Simulation summary

amorphous gallium zinc oxide with an atomic Ga:Zn ratio of 5:1, O atom (bonded to 2 Ga and 1 Zn; 3.63 Å from the defect) at an O vacancy holding one H (charge +1; as H on metal; the missing O was bonded to 2 Ga and 1 Zn; nearest metals Ga at 1.7 Å, Zn at 2.0 Å, Ga at 2.5 Å, Ga at 2.8 Å and Ga at 3.2 Å); LAK on r2SCAN geometries (remark: such values missed their lab check; a learned potential made the glass); quadrupole coupling C_Q of ¹⁷O: -4.10 MHz
amorphous indium zinc oxide with an atomic In:Zn ratio of 1:2, O atom (bonded to 1 In and 3 Zn; 3.00 Å from the defect) at an O vacancy (charge +2; the missing O was bonded to 4 Zn; nearest metals Zn at 2.0 Å, Zn at 2.4 Å, Zn at 2.8 Å, Zn at 2.8 Å and Zn at 3.1 Å); LAK on r2SCAN geometries (remark: such values missed their lab check; a learned potential made the glass; includes a lasting rearrangement of the glass); quadrupole coupling C_Q of ¹⁷O: 2.04 MHz
amorphous gallium zinc oxide with an atomic Ga:Zn ratio of 2:1, O atom (bonded to 2 Ga and 1 Zn; 3.17 Å from the defect) at an O vacancy (charge 0; the missing O was bonded to 2 Ga and 1 Zn; nearest metals Ga at 1.4 Å, Ga at 1.7 Å, Zn at 2.3 Å, Ga at 3.1 Å and Ga at 3.1 Å); HSE06 on r2SCAN geometries (remark: such values missed their lab check; a learned potential made the glass); quadrupole coupling C_Q of ¹⁷O: 5.09 MHz
amorphous In-Ga-Zn oxide (In:Ga:Zn = 3:2:1), O atom (bonded to 2 In, 1 Ga and 1 Zn at 1.86 to 2.40 Å), defect-free, quenched sample 4; r2SCAN with semicore states (remark: such values missed their lab check; a learned potential made the glass); quadrupole coupling C_Q of ¹⁷O: 3.67 MHz
amorphous indium gallium oxide with an atomic In:Ga ratio of 1:2, O atom (bonded to 3 Ga; 3.73 Å from the defect) at interstitial H (charge -1; as a hydroxyl; nearest metals Ga at 2.5 Å, Ga at 2.6 Å, In at 2.6 Å, Ga at 2.8 Å and In at 2.8 Å); HSE06 on r2SCAN geometries (remark: such values missed their lab check; a learned potential made the glass; metals trap two of the electrons, and in HSE06 such forms are almost never as stable as charge +1; includes a lasting rearrangement of the glass); quadrupole coupling C_Q of ¹⁷O: 4.98 MHz
amorphous indium gallium oxide with an atomic In:Ga ratio of 1:5, O atom (bonded to 1 In and 2 Ga; 3.04 Å from the defect) at interstitial H (charge +1; as a hydroxyl; nearest metals Ga at 2.4 Å, Ga at 2.6 Å, Ga at 2.9 Å, Ga at 2.9 Å and In at 3.1 Å); HSE06 on r2SCAN geometries (remark: such values missed their lab check; a learned potential made the glass; includes a lasting rearrangement of the glass); quadrupole coupling C_Q of ¹⁷O: 4.76 MHz
amorphous indium gallium zinc oxide with an atomic ratio of In:Ga:Zn = 1:4:1, O atom (bonded to 2 In, 1 Ga and 1 Zn; 3.45 Å from the defect) at an O vacancy (charge 0; the missing O was bonded to 2 Ga and 1 Zn; nearest metals Ga at 1.5 Å, Ga at 1.6 Å, Zn at 2.2 Å, Zn at 3.6 Å and Zn at 3.6 Å); LAK on r2SCAN geometries (remark: such values missed their lab check; a learned potential made the glass); quadrupole coupling C_Q of ¹⁷O: 3.04 MHz
amorphous In-Zn oxide (In:Zn = 2:1), O atom (bonded to 3 In at 2.06 to 2.13 Å), defect-free, quenched sample 3; LAK on r2SCAN geometries (remark: such values missed their lab check; a learned potential made the glass); quadrupole coupling C_Q of ¹⁷O: 5.04 MHz
amorphous gallium zinc oxide with an atomic Ga:Zn ratio of 1:2, O atom (bonded to 1 Ga and 2 Zn; 2.69 Å from the defect) at an O vacancy (charge 0; the missing O was bonded to 1 Ga and 3 Zn; nearest metals Zn at 1.4 Å, Ga at 1.7 Å, Zn at 1.9 Å, Zn at 2.4 Å and Zn at 3.4 Å); LAK on r2SCAN geometries (remark: such values missed their lab check; a learned potential made the glass); quadrupole coupling C_Q of ¹⁷O: 3.78 MHz
amorphous In₂O₃, O atom (bonded to 3 In; 3.39 Å from the defect) at interstitial H (charge -1; as H on metal; nearest metals In at 1.7 Å, In at 2.2 Å, In at 2.6 Å, In at 2.8 Å and In at 2.9 Å); HSE06 on r2SCAN geometries (remark: such values missed their lab check; a learned potential made the glass; usually not the lowest form at this charge); quadrupole coupling C_Q of ¹⁷O: 6.89 MHz
amorphous In-Ga-Zn oxide (In:Ga:Zn = 2:3:1), O atom (bonded to 3 Ga; 2.35 Å from the defect) at an O vacancy (charge +2; the missing O was bonded to 2 Ga and 1 Zn; nearest metals Ga at 2.0 Å, Zn at 2.1 Å, Zn at 2.7 Å, Ga at 3.2 Å and Ga at 3.2 Å); LAK on r2SCAN geometries (remark: such values missed their lab check; a learned potential made the glass; includes a lasting rearrangement of the glass); quadrupole coupling C_Q of ¹⁷O: 5.73 MHz
amorphous Ga-Zn oxide (Ga:Zn = 1:1), O atom (bonded to 2 Ga and 2 Zn; 3.92 Å from the defect) at interstitial H (charge -1; as a hydroxyl; nearest metals Zn at 2.4 Å, Zn at 2.4 Å, Zn at 2.6 Å, Zn at 2.7 Å and Zn at 3.2 Å); LAK on r2SCAN geometries (remark: such values missed their lab check; a learned potential made the glass; metals trap two of the electrons; includes a lasting rearrangement of the glass); quadrupole coupling C_Q of ¹⁷O: -2.40 MHz